First-principles data

hexagonal Sc$_{3}$Ni$_{2}$Ga$_{3}$ [No. 189] by r2SCAN => ⟨q$_{Bader}$⟩(Sc) 1.51 e, ⟨q$_{Bader}$⟩(Ni) -1.23 e, ⟨q$_{Bader}$⟩(Ga) -0.68 e
tetragonal TiRhPdGa [No. 119] by r2SCAN => ⟨q$_{Bader}$⟩(Ti) 1.49 e, ⟨q$_{Bader}$⟩(Rh) -0.93 e, ⟨q$_{Bader}$⟩(Pd) -0.79 e, ⟨q$_{Bader}$⟩(Ga) 0.23 e